First-principles data

crystal; case; functional; remark; reactive adsorption energy relative to the gas-phase molecule (negative = exothermic) [eV]
trifluoroacetylacetone (enol) adsorbed on Si(100)-(2×1), with one H on each dimer atom; coverage 0.85 per nm², reacted: C5H6O2F3 (with H from the surface, on Si), 1 O-H bond opened and 1 O-H bond formed; rev-vdW-DF2//r2SCAN+rVV10; "not checked against measurements; other products may be lower"; -1.24
CF2 adsorbed on fluorinated monoclinic HfO2(001), with 7.6 bridging F per nm²; coverage 0.95 per nm², reacted: split into CF (on Hf and O) and F (on Hf), 1 C-F bond opened; r2SCAN+rVV10; "not checked against measurements; one of several forms of this termination; the surface is metastable, as it has a lower form; other products may be lower"; -2.90
HCl adsorbed on α-cristobalite SiO2(101) with 4.9 NH2 per nm²; coverage 0.61 per nm², reacted: split into Cl (unbound) and H (on N), 1 Cl-H bond opened; r2SCAN+rVV10; "not checked against measurements; the surface is metastable, as it has a lower form; other products may be lower"; -0.78
XeF2 adsorbed on amorphous Si3N4 with 4.3 NH2 and 4.3 NH per nm²; coverage 0.86 per nm², reacted: split into Xe (unbound) and 2 × F (on Si), 2 Xe-F bonds opened; r2SCAN+rVV10; "not checked against measurements; one small patch, and a learned potential made the glass; the surface is metastable, as it has a lower form; other products may be lower"; -5.25
MoCl5 on hydroxyl-covered wurtzite ZnO (10-10) with μ1-OH, bridging OH and H2O densities of 3.0, 3.0 and 3.0 nm⁻², respectively; coverage 0.75 per nm², reacted: split into MoOCl4 (with O from the surface, unbound) and Cl (on Zn), 1 Mo-Cl bond opened; ωB97M-V//r2SCAN+rVV10; "not checked against measurements; other products may be lower"; -3.65
adsorption system of PCl3 on hydroxylated ZrO2(-111) (monoclinic phase), 4.5 bridging OH nm^-2; coverage 0.75 per nm², reacted: split into PCl (on O) and 2 × Cl (on Zr), 2 P-Cl bonds opened; r2SCAN+rVV10; "not checked against measurements; other products may be lower"; -2.08
ZnEt2 adsorbed on bare θ-TaN(0001), ending in Ta; coverage 1.12 per nm², reacted: split into ZnC2H5 (on Ta) and C2H5 (on Ta), 1 Zn-C bond opened; vdW-DF2; "the same calculation in r2SCAN+rVV10 missed its lab check; the surface is metastable, as it has a lower form; other products may be lower"; -2.58
NH on an unpassivated Ge(100) wafer surface, p(2×2) with buckled dimers; coverage 0.78 per nm², reacted: its N on 2 Ge, inserted into a surface bond, and in the surface 1 Ge-Ge bond opened; RPBE-D3//r2SCAN+rVV10; "the same calculation in r2SCAN+rVV10 missed its lab check; other products may be lower"; -3.73